With rev-vdW-DF2, we obtain for an ordered monolayer of the thiol C6H6S (R-SH → RS* + ½ H2, R = phenyl) on clean Pd(111) (coverage 5.09 molecules nm⁻², 2 per surface cell) (remark: r2SCAN+rVV10's magnetism here may be an artefact) an average number of bonds to the surface of 3 per molecule and an average S(molecule)–Pd(surface) bond distance of 2.28 Å.